First-principles data

HSE06 gives C10H8Br2N2Zn [P-1] a theoretical least direct gap of 3.67 eV and a theoretical band gap with spin-orbit coupling of 3.54 eV. HSE06 gives Na3LiZnRuO6 [C2] a theoretical least direct gap of 0.63 eV. HSE06 predicts that Sr4TiRuO8 [Cmmm] has a theoretical least direct gap of 1.64 eV. HSE06 gives KMnClF2 [P4/mmm] a theoretical least direct gap of 5.47 eV. HSE06 predicts that Sc4In2O9 [P-3c1] has a theoretical least direct gap of 5.43 eV and a theoretical band gap with spin-orbit coupling of 5.43 eV. HSE06 predicts that C6H8O2 [C2/m] has a theoretical least direct gap of 6.91 eV and a theoretical band gap with spin-orbit coupling of 6.88 eV. HSE06 gives BaPo(BO3)2 [R-3] a theoretical least direct gap of 4.72 eV, a theoretical band gap with spin-orbit coupling of 3.82 eV and a theoretical least direct gap with spin-orbit coupling of 3.82 eV. r2SCAN gives Nd2GdAuO6 [P-1] (remark: 4f levels left out) a theoretical least direct gap of 2.30 eV. r2SCAN predicts that Mg4MnSe5 [C2/m] has a theoretical least direct gap of 1.98 eV. r2SCAN+rVV10 predicts that C20H22AuF6N2O6Sb [P-1] has a theoretical least direct gap of 3.11 eV and a theoretical band gap with spin-orbit coupling of 3.07 eV. HSE06 predicts that C15H18N4 [P-1] has a theoretical least direct gap of 2.34 eV and a theoretical band gap with spin-orbit coupling of 2.31 eV. HSE06 gives Ca5Ru2N6 [C2/c] a theoretical least direct gap of 0.47 eV, a theoretical band gap with spin-orbit coupling of 0.35 eV and a theoretical least direct gap with spin-orbit coupling of 0.47 eV. r2SCAN+rVV10 gives Na2PbNpBr8 [P2/m] a theoretical least direct gap of 0.83 eV and a theoretical band gap with spin-orbit coupling of 0.87 eV. HSE06 gives C14H14CuIN2O2 [Pc] a theoretical least direct gap of 1.65 eV, a theoretical band gap with spin-orbit coupling of 1.60 eV and a theoretical least direct gap with spin-orbit coupling of 1.60 eV. HSE06 gives Ca3V2Si4O14 [C2/c] a theoretical least direct gap of 3.17 eV. HSE06 gives AcRuO4Cl [C2/m] a theoretical least direct gap of 2.35 eV. r2SCAN predicts that Sr3GeO5 [P-43m] has a theoretical least direct gap of 2.88 eV. HSE06 gives La2SbO5F [P21/c] a theoretical least direct gap of 5.72 eV, a theoretical band gap with spin-orbit coupling of 5.64 eV and a theoretical least direct gap with spin-orbit coupling of 5.71 eV. HSE06 predicts that C8H8N8S2Zn [P-1] has a theoretical least direct gap of 4.78 eV and a theoretical band gap with spin-orbit coupling of 4.78 eV. HSE06 gives BaSrMgAs2 [Cmc21] a theoretical least direct gap of 1.71 eV and a theoretical band gap with spin-orbit coupling of 1.45 eV. GW (G0W0 from r2SCAN) gives Mg6TiO8 [Fm-3m] a theoretical least direct gap of 6.73 eV, a quasiparticle weight at valence top of 0.78 and a quasiparticle weight at conduction bottom of 0.76. HSE06 gives NH4Fe(HCO2)Cl2 [C2/c] a theoretical least direct gap of 3.68 eV. HSE06 predicts that Ca3FeN3 [Cmcm] has a theoretical least direct gap of 1.69 eV. HSE06 predicts that CuWO3F2 [P21/m] has a theoretical least direct gap of 4.52 eV and a theoretical band gap with spin-orbit coupling of 4.40 eV. HSE06 gives AlCrSe3 [P21/m] a theoretical least direct gap of 1.79 eV. HSE06 predicts that CsNa2Li4B7O14 [P-1] has a theoretical least direct gap of 6.63 eV and a theoretical band gap with spin-orbit coupling of 6.58 eV. HSE06 gives Li2BaGeSe3S [Cm] a theoretical least direct gap of 2.45 eV and a theoretical band gap with spin-orbit coupling of 2.45 eV. HSE06 gives C8H14N4OS [P-1] a theoretical least direct gap of 4.04 eV and a theoretical band gap with spin-orbit coupling of 4.02 eV. HSE06 predicts that C7H5ON [P-1] has a theoretical least direct gap of 4.13 eV and a theoretical band gap with spin-orbit coupling of 4.06 eV. HSE06 gives Rb3AgSe2 [R-3c] a theoretical least direct gap of 2.87 eV and a theoretical band gap with spin-orbit coupling of 2.77 eV. HSE06 predicts that C16H13Br2ClN2O3 [P21] has a theoretical least direct gap of 4.40 eV and a theoretical band gap with spin-orbit coupling of 4.39 eV. HSE06 predicts that Sr2RhIrO6 [C2/m] has a theoretical least direct gap of 1.07 eV.